PW6B95-D3(BJ)//ωB97X-D3(BJ) gives the gas-phase abstraction Al(C2H5)3 + CF3 → Al(CH3CH)(C2H5)2 + CHF3 (remark: the same calculation in ωB97M-V missed its lab check on activation energies) a H(TS) − H(separated reactants) at 298 K on the doublet (S = 1/2) surface of 9.9 kJ mol⁻¹. PBEsol on HSE06 geometries predicts that a W–Sn defect pair (WHf–SnHf) in m-HfO2 (charge 0, spin 1, about C1 symmetry, nucleus: O with 1 W at 2.02 Å and 2 Hf at 2.06 to 2.15 Å, 2.02 Å from the atom with the most spin) has an isotropic part of the ¹⁷O hyperfine tensor of -0.16 MHz, a uniaxial hyperfine constant b of the oxygen-17 nucleus (A∥ = a + 2b) of -2.17 MHz, a ¹⁷O NQCC of -2.15 MHz and an integrated spin magnetization in the atom's Voronoi volume of 0.061 electrons. HISS gives a vanadium-for-Ti substitution in tetragonal SrTiO3 [I4/mcm, #140] (M_tot = 0 μ_B at q = +1, M_tot = 1 μ_B at q = 0) (remark: depends on the cell's size; may include a distortion of the host itself; such values missed their lab check) a ΔE_rel at q = +1, initial geometry q = 0 of 1.27 eV, a SHR in charge state +1, from the geometry of charge state 0 of 24, an effective mode energy in charge state +1, one-dimensional +1/0 configuration coordinate of 46 meV, a ΔE_rel at q = 0, initial geometry q = +1 of 1.33 eV, a SHR in charge state 0, from the geometry of charge state +1 of 30 and an effective mode energy in charge state 0, one-dimensional +1/0 configuration coordinate of 39 meV. r2SCAN on HSE06 geometries predicts that F on O's site next to Sc on Mg's site in MgO [Fm-3m] (charge +1, spin 1/2, about C2v symmetry, nucleus: Mg with 6 O at 2.10 to 2.13 Å, 2.97 Å from the atom with the most spin, mean of 2 alike) (remark: the isotropic part lacks core polarization) has a ²⁵Mg Fermi contact term a_iso of 0.41 MHz and an anisotropic ²⁵Mg hyperfine coupling constant b (A∥ = a + 2b) of -0.20 MHz. r2SCAN+rVV10 on rev-vdW-DF2 geometries gives an ordered monolayer of the thiol C4H10S (R-SH → RS* + H*, R = butyl, H* on a surface anion) on bare RuO2(110) (remark: not checked against measurements; r2SCAN+rVV10's magnetism here may be an artefact; a small difference, which magnifies errors; at one density or more, without spin, though the layer may be magnetic) a reaction energy per additional molecule as coverage goes from 2.55 to 3.40 nm⁻² (negative if favourable) of -1.6 eV and a reaction energy per additional molecule as coverage goes from 3.40 to 5.10 nm⁻² (negative if favourable) of -1.9 eV. r2SCAN+rVV10 gives a substrate-free Hf0.5Zr0.5O2 film 6 cation layers thick, cut parallel to the (-111) plane of the monoclinic P21/c crystal (Hf/Zr alternating planes, non-passivated, 1 Mg_Hf and 1 V_O in each 44 Å² cell, dopants placed in the outermost cation layer) (remark: not checked against measurements) an average effective coordination number (ECN) of magnesium atoms of 3.9, an average Mg–ligand distance in the first coordination shell of 2.034 Å, an average Bader charge of Mg of 1.70 e, a minimum Mg–oxygen vacancy separation of 2.35 Å and an avg. bond-vector change (far from dopants) of 0.01 Å. DD-r2SCAN gives a Si–Ga defect pair (SiAl–GaAl) in theta-Al2O3 (lowest-energy configuration for each charge state) (remark: not checked against measurements) an ε(+1/-1) − Ev of 7.20 eV, a pressure coefficient of ε(+1/-1) − EV of 17 meV/GPa and a shift per unit pressure of the (+1/-1) trap depth measured from the conduction band edge, EC − ET of 28 meV/GPa. B3LYP-D4/C-PCM predicts that the aqueous cleavage of the Al-O bond of AlF2(H2O)-OAl(OH)2(H2O) (a cluster model of Al2O3) by F⁻ (3 further explicit waters, etchant at 1 mol/L, a path on which the metal first binds the new group) (remark: this method missed its lab check; the metal has fewer neighbors than in many solids, so may react far more easily than its film; the metal may hold too few waters; ωB97M-V's barriers on metals are below measured ones; forms with a further bridge, which can be much lower, were left out) has a free energy difference at 25 °C between the two points that fix the ωB97M-V barrier (upper minus lower) of 29.0 kJ mol⁻¹. harmonic transition-state theory on rev-vdW-DF2 predicts that the fragmentation of adsorbed Ti(CH3)Cl3 into adsorbed Ti(CH2)Cl3 and one hydrogen adatom on the Si-terminated (111) face of C54 TiSi2 precovered with iodine at an areal density of 5.9 atoms/nm² (simulation cell of 1.36 nm² in the surface plane) (remark: this method missed its lab check on clean surfaces' barriers; an adsorbed state may be short-lived; the layer has a lower arrangement that the search missed; the surface itself rearranges; may be too fast, as any rise to the separated fragments isn't counted) has a 200 °C forward rate constant, log10(k/s⁻¹) of -5.7, a 300 °C forward rate constant, log10(k/s⁻¹) of -2.7 and a 400 °C forward rate constant, log10(k/s⁻¹) of -0.5. r2SCAN-D4//ωB97X-D3(BJ) gives the gas-phase ligand exchange Ta((CH3)3CN)(N(CH3)2)3 + Al(CH3)2Cl → Ta((CH3)3CN)(N(CH3)2)2Cl + Al(N(CH3)2)(CH3)2 (remark: not checked against measurements) a ΔrH(298 K) of -21.2 kJ mol⁻¹. rev-vdW-DF2 gives CH3 on CH2CHCH2-precovered Ir(111) (2.9 CH2CHCH2/nm²) (simulation cell of 1.03 nm² in the surface plane) a minimum bond length from adsorbed-species carbon to surface iridium of 2.12 Å and a C–H bond length in the adsorbate of 1.10 Å. r2SCAN-D4/SMD//B3LYP-D4 with 12 explicit outer waters gives the loss of H⁺ from the neutral complex [Hf(C2H4NO2)2(OH)2(H2O)] to give [Hf(C2H4NO2)2(OH)3]⁻ in water (ligand, in any protonation state: glycinate) (remark: the same calculation in ωB97M-V/SMD missed its lab check; the method's mean absolute error on like measurements is 2.6 log units) an acidity constant pK_a at 25 °C of 4.8. HSE06 predicts that F on O's site next to a vacancy of O in α-quartz GeO2 [P3121] (charge 0, spin 1/2, about C1 symmetry, nucleus: O with 2 Ge at 1.74 to 1.78 Å, 4.13 Å from the atom with the most spin) (remark: this charge is never the stable one) has an isotropic part of the ¹⁷O hyperfine tensor of -58.2 MHz, a uniaxial hyperfine constant b of the oxygen-17 nucleus (A∥ = a + 2b) of -12.0 MHz, a ¹⁷O NQCC of -7.19 MHz, a nuclear quadrupole coupling asymmetry η of 0.51, an integrated spin magnetization in the atom's Voronoi volume of 0.070 electrons and a l = 0 projected spin population in the atom's PAW sphere of 0.007 electrons. PBEsol ΔSCF on r2SCAN geometries gives a Ge–Al defect pair (GeLa–AlLa) in A-type La2O3 (charge -1, atom: O with 1 Al at 1.83 Å, 1 Ge at 1.98 Å and 2 La at 2.57 Å, 1.8 Å from the defect) (remark: such values missed their lab check) an O 1s core-level shift relative to the same site in the perfect crystal of 0.60 eV and an O 1s BE shift referenced to the mean over O sites in the pristine host of 0.73 eV. r2SCAN on r2SCAN+rVV10 geometries gives one Ne atom in MgAl2O4 in non-crystalline form (at one cell's bottleneck, in a ring of 4 Al, 1 Mg and 5 O atoms, centred 1.38 Å from the nearest atom of the undisturbed glass, closest contact Ne to O 2.18 Å) (remark: not checked against measurements; a learned potential made the glass; bonds of the glass change) a percolation barrier for permeation through the glass, measured from the free gas of 2.75 eV and a migration barrier from the lowest-energy site to the highest saddle point on the most favorable path through the glass of 2.13 eV. TASK predicts that interstitial C near the interface of amorphous HfO2 on amorphous InGaZn4O7 (4.3 Å into the amorphous HfO2 from interface 1, bonded to 3 O at charge +4, bonded to 1 Hf + 2 O at charge +2) (remark: one site in one model; a metastable level in HSE06; includes a wider rearrangement of the stack; not converged with the cell's size; the same calculation in HSE06 missed its lab check) has a (+3/+2) charge transition level above the VBM of amorphous InGaZn4O7 of 1.50 eV. PBEsol on r2SCAN geometries gives Zr migration by the vacancy mechanism in V2N [P-31m] (on V's site, paired with a vacancy of V) (remark: the same calculation in r2SCAN missed its lab check) an activation energy of diffusion at a fixed vacancy concentration of 2.39 eV. r2SCAN-D4/SMD//B3LYP-D4 gives the aqueous cleavage of the Si-Si bond of SiH2-Si on an edge of a ten-atom cage cut from silicon and capped with H, as on a (100) face (a cluster model of silicon) by HF (3 further explicit waters, etchant at 1 mol/L, associative path) (remark: this method missed its lab check; in ωB97M-V/SMD it lies below a neighboring minimum, so is no barrier from that side) a first transition-state Gibbs energy referenced to infinitely separated reactants (silicon–fluorine bond formation and 2 hydrogen transfers, 25 °C) of 69.7 kJ mol⁻¹ and a ΔG(TS3, H transfer) vs. separated reactants at 25 °C of 88.9 kJ mol⁻¹. HSE06 ΔSCF on r2SCAN+rVV10 geometries predicts that a surface Al atom (bonded to F and 3 N; 1.7 Å below the adsorbate-free surface's top heavy atom; one of 3 alike) beside intact adsorbed pyridine on AlN(0001), with three F for every four top Al atoms (coverage 1.00 per nm²) (remark: its lab check passed, but had no case like this; the slab has an unscreened polarization field; the slab's own field lowers the top's lines by roughly 0.55 eV against the substrate's; a bond of the surface opens) has an Al 2p3/2 binding energy shift relative to the substrate peak of -0.29 eV. r2SCAN on r2SCAN+rVV10 geometries gives intact adsorbed W(NtBu)2(NMe2)2 on α-cristobalite SiO2(101) with 2.4 OSiMe3 and 2.4 OH per nm² (coverage 0.61 per nm²) (remark: one of several forms of this termination) an adsorption-induced vacuum level shift ΔE_vac (relative to the surface without adsorbate) of 0.07 eV. transition-state theory on rev-vdW-DF2 with r2SCAN+rVV10's prefactor predicts that an individual lead adatom on the surface of monolayer 1T-ZrS2 (remark: the same calculation in r2SCAN+rVV10 missed its lab check on barriers) has a jump rate per path along the easiest diffusion direction at 25 °C of 630000 s⁻¹, a jump rate per path along the easiest diffusion direction at 100 °C of 1.2e+07 s⁻¹, a jump rate per path along the easiest diffusion direction at 250 °C of 3.7e+08 s⁻¹ and a jump rate per path along the easiest diffusion direction at 400 °C of 2.4e+09 s⁻¹. LDA on r2SCAN+rVV10 geometries gives a ferroelectric o-phase (Pca21) Hf0.5Zr0.5O2 (111) layer between two grounded Ru (0001) contacts (6 cation planes thick, ordered alloy, hcp Ru strained to fit the film, abrupt single-domain model, polarization counted from cubic fluorite, polarized from bottom to top, with one O vacancy just under cation plane 6 from the bottom (by its place in the cubic fluorite), on a site that is fourfold in the bulk, one per 45 Å², neutral cell) (remark: not checked against measurements; the vacancy moved to another sort of site, and these values are for that one) an energy of vacancy formation (uncorrected, O2 reservoir at 0 K) of 4.24 eV. optB86b-vdW on r2SCAN geometries predicts that vacancy-assisted Cr migration in RhSi [Pnma, #62] (Rh sublattice, paired with V_Rh, lattice parameters b < a < c) (remark: the same calculation in r2SCAN missed its lab check; an upper bound) has an activation energy of diffusion at a fixed vacancy concentration of 2.63 eV. PBEsol ΔSCF on HSE06 geometries predicts that a Zr atom (bonded to 6 O at 1.99 to 2.79 Å and 1 Cl at 2.50 Å; bonded to the added Cl; 1.5 Å into the orthorhombic Hf0.5Zr0.5O2 from the interface) at an O vacancy with added Cl (charge +1; 0.1 Å into the amorphous SiO2 from the interface) in a stack of interface model of orthorhombic Hf0.5Zr0.5O2(100) on a-SiO2 (remark: atoms' shifts narrowly missed their lab check; one small model of the interface; the alloy is an ordered stand-in) has a Zr 3d core-level shift relative to the same atom in the defect-free structure of 0.04 eV, an initial-state part of the defect-induced Zr 3d BE shift (same atom, with vs. without the defect) of 0.09 eV and a final-state term of ΔEB(Zr 3d) relative to the same atom in the defect-free model of -0.05 eV. HISS predicts that Al on Zr's site near the interface of amorphous ZrO2 on amorphous Al2O3 (1.3 Å into the amorphous ZrO2 from interface 1, at a site bonded to 7 O, Fermi level at the VBM of amorphous ZrO2, against fcc Al and hcp Zr) (remark: one site in one model; not converged with the cell's size; a hybrid's energy for a metal is a doubtful reference; not checked against measurements) has a ΔHf (q = +2) of 0.09 eV, a ΔHf (q = +1) of 1.60 eV and a ΔHf (q = 0) of 4.70 eV. RPBE + harmonic transition-state theory on rescaled rev-vdW-DF2 geometries and vibrations gives outward diffusion of O at the stepped Ru(10-15) surface (the most weakly bound atom of an adsorbed layer of 14.8 O atoms/nm² (15 per cell), with the others left on the surface, from its most stable site up to 2.15 Å deep to that on the surface) (remark: not checked against measurements; the highest saddle may be that of a move along the surface) a log₁₀ rate constant (s⁻¹) at 200 °C of 7.1, a log₁₀ rate constant (s⁻¹) at 300 °C of 8.2 and a log₁₀ rate constant (s⁻¹) at 400 °C of 8.9. HSE06 + one-dimensional multiphonon theory predicts that a vacancy–Ca defect pair (VO–CaGa) in beta-Ga2O3 [C2/m, #12] (O site with 3 Ga neighbours at a mean 1.91 Å and Ga site with 6 O neighbours at a mean 2.00 Å, magnetic moment 1 μ_B at q = +2 and 0 μ_B at q = +1, metastable configuration at q = +2) (remark: the host also self-traps holes; the repulsion is overstated; such values missed their lab check badly, and real capture can be far faster) has a direct nonradiative multiphonon hole capture cross section at T = 300 K, initial charge state +1 of 1.2e-21 cm², a direct nonradiative multiphonon hole capture cross section at T = 150 K, initial charge state +1 of 1.8e-24 cm², a direct nonradiative multiphonon hole capture cross section at T = 450 K, initial charge state +1 of 2.7e-20 cm², a direct multiphonon hole capture coefficient at 300 K for the defect in charge state +1 of 7.5e-15 cm³/s and an Ea of the hole-capture cross-section σp(T) around 300 K (initial charge state q = +1) of 0.22 eV. r2SCAN+rVV10 gives the 8-formula-unit SrTiO3 perovskite supercell with 4 Ba substituted for Sr (one quasi-random cell, (111) film at -2% biaxial strain, space group Cc) (remark: not checked against measurements; for one orientation of the dopants) a maximum displacement of oxygen atoms from their ideal sites of 0.06 Å. HSE06 on r2SCAN+rVV10 geometries predicts that polar Pca2₁ Hf0.5Zr0.5O2 containing Sr on 3.12% of cation sites together with compensating O-site vacancies on 1.56% of O sites ((001) film, +1% biaxial strain, one Zr16Hf15SrO63 SQS, lowest-barrier unconstrained switching path found, 32 f.u.) (remark: not checked against measurements) has an energy barrier to polarisation reversal, ΔEb of 20.4 meV per formula unit. r2SCAN molecular dynamics predicts that one impact of a neutral 35 eV Ar atom on (100) surface of silicon, initially bare with p(2×2) buckled dimers, after addition of 10.2 chlorine atoms per square nanometer (incidence angle 0° from the normal, aiming point displaced 0.1 Å from the centre of the widest gap between the outermost atoms, closest approach of the incident line 0.29 Å to Cl 1.1 Å down and 0.60 Å to Si 3.0 Å down from the top, substrate temperature 0 K, depths taken below the uppermost host atom, with negative values above it) (remark: one trajectory, not a mean) has a ΔE_pot at 301.5 fs of 16.30 eV and a ΔE_pot at 343.5 fs of 16.20 eV. ωB97M-V/SMD//B3LYP-D4 predicts that the third transition state in the aqueous cleavage of the Si-P bond of SiF3-PH2 (a cluster model of phosphorus-doped silicon) by F⁻ (3 further explicit waters, etchant at 1 mol/L, associative path; at this point: Si-P breaks and 3 H transfers) has a Si(central)–P(leaving) Wiberg index of 0.60, an intrinsic atomic orbital partial charge on the central silicon atom of 1.82 e and an IAO charge on the leaving P of -0.24 e. HSE06 on r2SCAN geometries gives an In atom (bonded to 6 O; to 7 O without the defect; 3.69 Å from the defect) at an O vacancy holding one H (charge +1; as H on metal; the missing O was bonded to 1 In and 2 Zn; nearest metals Zn at 1.8 Å, Zn at 1.9 Å, In at 2.0 Å, In at 3.2 Å and In at 3.7 Å) in amorphous ternary oxide containing indium and zinc in a mole ratio of 5 to 1 (remark: such values missed their lab check, which had only other elements; a learned potential made the glass; the sign means little, as η is near 1) a quadrupole coupling constant C_Q of ¹¹⁵In of -257 MHz.